{"formula": "a-SiO₂ (4.1 OH/nm²)", "case": "reaction O-[C6H15Si]* + HfCl4 → O-HfCl3* + [C6H15Si]Cl at a full inhibitor layer of butyl(dimethylamino)dimethylsilane (bound by SiMe2(nBu)(NMe2) + H* → SiC6H15* + C2H7N; 2.1 per nm²), less one molecule per cell,, 1.45 nm² periodic slab, gas held at 10 Pa", "xc": "transition-state theory on ωB97M-V//r2SCAN+rVV10", "remark": "not checked against measurements; one patch of a glass that a learned potential made; the slab has a lower form; with estimated vibrations", "log10 of the rate constant of the reaction from the adsorbed state in s⁻¹ (250 °C)": -1.3}
{"formula": "OH-terminated 4H-SiC(0001) (one OH per surface Si atom)", "case": "reaction O-H* + RuO4 → O-RuO3(OH)*, simulation cell cross-section 0.98 nm²", "xc": "r2SCAN+rVV10", "remark": "on the hexagonally stacked one of this polytype's two terraces", "Bader charge of the reacting Ru atom at the transition state [e]": 2.46}
{"formula": "the reaction SiBr3I* → SiBr3* + I* on Si-terminated ZrSi2(021) (axes c < a < b)", "xc": "r2SCAN+rVV10//rev-vdW-DF2", "remark": "the same calculation in rev-vdW-DF2 missed its lab check; the saddle is mainly another motion than the bond's breaking", "activation barrier from the adsorbed reactant [eV]": 0.08, "energy of the transition state relative to the gas-phase reactant [eV]": -0.59}
{"formula": "wurtzite-phase ZnO(0001) hydroxylated to a coverage of 5.6 bridge-bonded OH per nm²", "case": "reaction OH* + BuSH → SBu* + H2O (BuSH = butanethiol), 1.08 nm² periodic slab, gas held at 10 Pa", "xc": "transition-state theory on ωB97M-V//r2SCAN+rVV10", "remark": "r2SCAN+rVV10 missed its lab check on sticking probabilities; an upper limit; includes a rearrangement of the surface; no saddle was found; the polar slab has an unscreened field; with estimated vibrations", "log10 of the net rate per site in s⁻¹, ignoring competing reactions (150 °C)": 4.4, "log10 of the net rate per site in s⁻¹, ignoring competing reactions (250 °C)": 4.4, "log10 of the net rate per site in s⁻¹, ignoring competing reactions (350 °C)": 4.3, "log10 of the net rate per site in s⁻¹, ignoring competing reactions (450 °C)": 4.3}
{"formula": "monoclinic hafnium dioxide", "case": "fluorine on the oxygen site, lowest-energy configuration for each charge state", "xc": "DD-r2SCAN", "remark": "not checked against measurements", "lowest principal value of the elastic dipole (positive if it expands the crystal) (charge -1, Fermi level at the valence band top) [eV]": 0.3, "middle principal value of the elastic dipole (positive if it expands the crystal) (charge -1, Fermi level at the valence band top) [eV]": 3.9, "highest principal value of the elastic dipole (positive if it expands the crystal) (charge -1, Fermi level at the valence band top) [eV]": 12.3}
{"formula": "the gas-phase dissociation MoPhF5⁻ → MoPhF4⁻ + F", "xc": "ωB97M-V//ωB97X-D3(BJ)", "remark": "not checked against measurements", "dissociation energy at 0 K [eV]": 3.91}
{"formula": "a-InGaO (In:Ga = 1:1)", "case": "16 non-hydroxyl O atoms (those within 4 Å of the defect) at an O vacancy holding two H (charge +2; as one H on metal and a hydroxyl; the missing O was bonded to 1 In and 2 Ga; nearest metals Ga at 1.8 Å, Ga at 1.9 Å, In at 2.4 Å, Ga at 3.4 Å and In at 3.8 Å)", "xc": "r2SCAN", "remark": "not checked against measurements; a learned potential made the glass; without the cell's charged background, about 0.2 eV higher per unit of positive charge", "mean initial-state O 1s binding-energy shift (relative to the same atoms without the defect) [eV]": 0.29}
{"formula": "adsorbed cobalt cluster of 6 atoms on clean GaN(10-10)", "case": "most stable structure located, not reacted with the substrate", "xc": "r2SCAN+rVV10", "remark": "this method missed its lab check; the flat form isn't level; the reference is hcp Co, though this method puts fcc lower", "energy per atom relative to the bulk metal [eV]": 1.33}
{"formula": "CH3NCC(CH2)O adsorbed on Ni-terminated δ-Ni2Si(100) (axes b < a < c)", "xc": "rev-vdW-DF2", "net Bader charge on the adsorbate [e]": -1.60, "work function change on adsorption (one adsorbate per 1.05 nm²) [eV]": -0.62, "highest harmonic wavenumber of the adsorbate [cm-1]": 3144}
{"formula": "a-Si₃N₄ with 4.3 NH₂/nm² and 4.3 NH/nm²", "case": "etch step (*N)2SiF2 + H2O(g) → (*N)SiF2(OH) + *NH (H2O breaking the Si-N back bond; once the site has reacted with 1 HF), fourfold-coordinated Si, initially 1.59/1.61 Å from its F neighbors and 1.73/1.75 Å from its N neighbors, 1.73 Å bond dissociates, 1.16 nm² simulation cell", "xc": "transition-state theory on RPBE//r2SCAN+rVV10", "remark": "r2SCAN+rVV10 missed its lab check on barriers; its edge-sharing tetrahedra may be unusually reactive; one patch of a glass that a learned potential made; one site of one small amorphous model; the surface is metastable, as it has a lower form", "log10 of the rate of crossing the barrier in s⁻¹ (from the gas at 1 Torr, per free site, 25 °C)": -25.9, "log10 of the rate of crossing the barrier in s⁻¹ (from the gas at 1 Torr, per free site, 250 °C)": -14.1, "log10 of the rate of crossing the barrier in s⁻¹ (from the gas at 1 Torr, per free site, 600 °C)": -7.6}
{"formula": "H-covered Mo(110) at a coverage of 10.7 H atoms/nm², starting from the clean surface", "case": "0.84 nm^2 surface supercell", "xc": "r2SCAN+rVV10", "mean Bader charge before the modification (surface Mo bonded to 2 H of the added atoms) [e]": -0.07, "mean Bader charge after the modification (surface Mo bonded to 2 H of the added atoms) [e]": 0.27, "mean length of the intact back bonds to Mo before the modification (surface Mo bonded to 2 H of the added atoms) [Å]": 2.695, "mean length of the intact back bonds to Mo after the modification (surface Mo bonded to 2 H of the added atoms) [Å]": 2.706}
{"formula": "the product complex of the gas-phase silylation InCp + SiH4 → In(SiH3) + CpH", "case": "singlet", "xc": "PW6B95-D3(BJ)//ωB97X-D3(BJ)", "remark": "not checked against measurements", "enthalpy at 298 K relative to the separated reactants [kJ/mol]": 116.3}
{"formula": "solid CH8BN (SMILES [BH3-][NH2+]C)", "case": "molecular solid, orthorhombic Pnma, 4 formula units per unit cell", "xc": "r2SCAN+rVV10//rev-vdW-DF2", "remark": "the same calculation in rev-vdW-DF2 missed its lab check on differences between like compounds", "static sublimation energy (no vibrations) [kJ/mol]": 92.8, "sublimation enthalpy at 298 K [kJ/mol]": 87.3}
{"formula": "gas-phase dissociative electron attachment e⁻ + Ru(EtCp)Et(CO) → Ru(EtCp)(CO)⁻ + C2H5", "xc": "B2GP-PLYP-D3(BJ)//ωB97X-D3(BJ)", "remark": "not checked against measurements", "thermochemical threshold energy at 0 K [eV]": 1.81}
{"formula": "wurtzite-structure AlN containing 8.33 at.% magnesium and 8.33 at.% titanium relative to total cations", "case": "(0001) film, +1% biaxial strain, one Al₄₀Mg₄Ti₄N₄₈ SQS, single-domain", "xc": "r2SCAN", "remark": "not checked against measurements", "elastic constant C11 [GPa]": 351, "elastic constant C12 [GPa]": 127, "elastic constant C13 [GPa]": 112, "elastic constant C33 [GPa]": 284, "elastic constant C44 [GPa]": 117}
{"formula": "Co(CH3CH(CH3)NCHCNCH(CH3)CH3)(iPr-dad) adsorbed on Co/Si-terminated CoSi(100)", "case": "iPr-dad: 1,4-diisopropyl-1,4-diazabutadiene", "xc": "rev-vdW-DF2", "remark": "this method missed its lab check", "formation energy (against Co(s), CH4(g), NH3(g) and H2(g)) [eV]": 12.01}
{"formula": "SiO2 on Si0.75Ge0.25(001) strained to Si", "case": "Ge atom (bonded to 3 Si at 2.38 to 2.39 Å and 1 Ge at 2.42 Å; 3.7 Å from the defect's centre; 4.8 Å into the Si0.75Ge0.25 from the interface) at a Si vacancy (charge -1; spin moment 1 μB; 4.8 Å into the Si0.75Ge0.25 from the interface) in a stack", "xc": "PBEsol ΔSCF on HSE06 geometries", "remark": "atoms' shifts narrowly missed their lab check; one small model of the interface; the alloy is an ordered stand-in; the mean of any spin-split line", "core-level Ge 2p binding-energy shift (relative to the same atom without the defect) [eV]": -0.46}
{"formula": "Ru(10-10) slab with a single S-for-Ru substitution at 0.7 Å depth", "case": "S does not stay on-site when relaxed", "xc": "rev-vdW-DF2", "height of S above the clean surface's top atoms [Å]": 0.70, "displacement of S from the lattice site [Å]": 1.38, "distance from S to the nearest Ru [Å]": 2.53, "Bader charge of S [e]": -0.56, "largest displacement of a host atom [Å]": 0.13}
{"formula": "Sc in place of Al paired with Sc in place of Al at the 180° domain wall on (11-20) in wurtzite AlN", "case": "the armchair inversion boundary, charge 0, defect at (0.333, 0.667, 0) and (-0.333, 0.333, -0.5) of the non-polar parent's cell, one defect per 107 Å² of wall", "xc": "r2SCAN on r2SCAN+rVV10 geometries", "remark": "not checked against measurements", "binding energy to the wall (positive if they attract) [eV]": 0.103, "size of its energy difference between the two domains [eV]": 0.000}
{"formula": "H at the coincidence interface of Rh(111) with Ti-terminated TiN(111)", "case": "most stable interstitial site, one solute atom per 1.00 nm², matched at 16:13 surface cells, rotated by 13.9°, TiN strained by -0.4% and -0.4%", "xc": "r2SCAN", "remark": "not checked against measurements; an idealized interface, with no sites tried inside the TiN", "segregation energy from an interstitial site in bulk Rh (negative if bound) [eV]": -0.32}
{"formula": "gaseous Mo(CO)", "case": "name: carbonylmolybdenum", "xc": "PBE0-D3(BJ)//ωB97X-D3(BJ)", "remark": "not checked against measurements; a ground state's spin is unsure", "adiabatic electron affinity [eV]": 0.74, "anion vertical detachment energy [eV]": 0.76}
{"formula": "CCCCC* → CCC* + C2* on Ni/Si-terminated NiSi(111)", "xc": "harmonic transition-state theory on RPBE//rev-vdW-DF2", "log10 of the backward rate constant in s⁻¹ (300 °C, per site at unit coverages)": -1.1}
{"formula": "gas-phase dissociative electron attachment e⁻ + Nb(vinyl)Cl4 → NbCl4 + C2H3⁻", "xc": "ωB97M-V//ωB97X-D3(BJ)", "remark": "not checked against measurements", "thermochemical threshold energy at 0 K [eV]": 1.20}
{"formula": "the aqueous cleavage of the Ge-H bond of GeH(GeH3)2-H (a cluster model of germanium) by HF with acetic acid", "case": "3 further explicit waters, etchant at 1 mol/L, its parts already together, direct path with no adduct", "xc": "B3LYP-D4/C-PCM", "remark": "this method missed its lab check; ωB97M-V's barriers for Ge and SiGe are far above those from measured etch rates", "Gibbs energy rise at 25 °C (between the two points that set ωB97M-V's barrier) [kJ/mol]": 134.8}
{"formula": "Hf₀.₅Zr₀.₅O₂ (monoclinic, P21/c)", "case": "coherent with the (001) plane of the polar phase at +2% biaxial strain, in its own most stable orientation, one SQS supercell (Hf₁₆Zr₁₆O₆₄)", "xc": "PBEsol", "remark": "not checked against measurements", "energy relative to the polar Pca21 film [meV per formula unit]": -87.8}
{"formula": "aqueous cleavage of the Si-O bond of SiF2-O in the ring SiF2O(SiH2O)3 (a cluster model of SiO2) by HF with H3O⁺", "case": "associative mechanism, 3 additional explicit waters, preformed etchant complex at 1 mol/L", "xc": "ωB97M-V/SMD//B3LYP-D4", "remark": "this method missed its lab check; the change with temperature is unreliable", "Gibbs energy barrier at 80 °C (largest rise from the reactants or any minimum reached first) [kJ/mol]": 64.6, "log10 of the Eyring rate per bond in s⁻¹ (80 °C, 1 mol/L of preassociated etchant)": 3.3}
{"formula": "amorphous gallium zinc oxide with Ga:Zn = 5:1", "xc": "HSE06", "remark": "a learned potential made the glass; not checked against measurements", "mean electron effective mass [m_e]": 0.298}
{"formula": "gas-phase dissociation BMe(PH3) → B(PH3) + CH3", "xc": "CCSD(T)//ωB97X-D3(BJ)", "remark": "not checked against measurements; a ground state's spin is unsure", "bond dissociation energy at 0 K [eV]": 3.52}
{"formula": "bare AlN(10-10)", "case": "surface Al atom (bonded to 3 N, and to O of the adsorbate; 0.1 Å above the adsorbate-free surface's top heavy atom) beside reacted EtOH (split into C2H5O (on Al) and H (on N)), coverage 1.08 per nm²", "xc": "r2SCAN on r2SCAN+rVV10 geometries", "remark": "other products may be lower", "Bader charge of Al (ground state) [e]": 2.43, "Bader charge of Al (with the core hole, counting its charge) [e]": 2.78}
{"formula": "GaMe3 adsorbed on bare Si(100), with buckled dimers (p(2×2))", "case": "molecular adsorption, coverage 0.85 nm⁻²", "xc": "rev-vdW-DF2//r2SCAN+rVV10", "remark": "the same calculation in r2SCAN+rVV10 missed its lab check; at best metastable, as a reacted form is lower in r2SCAN+rVV10", "adsorption energy (negative if bound) [eV]": -0.53}
{"formula": "bixbyite indium sesquioxide", "case": "defect pair of carbon on the oxygen site and aluminum on the indium site, charge +4, C1 symmetry, atom: the defect's Al, with 3 O, 1 C and 2 In as neighbours", "xc": "r2SCAN", "remark": "further local modes may be missing", "on-site force constant (stiffest axis, with all other atoms held) [eV/Å²]": 31.9, "on-site force constant (middle axis, with all other atoms held) [eV/Å²]": 30.3, "on-site force constant (softest axis, with all other atoms held) [eV/Å²]": 20.6}
{"formula": "gas-phase dissociative ionization e⁻ + TiCl4(SMe2) → TiCl4⁺ + Me2S + 2 e⁻", "xc": "PBE0-D3(BJ)//ωB97X-D3(BJ)", "remark": "not checked against measurements", "thermochemical threshold energy at 0 K [eV]": 11.72}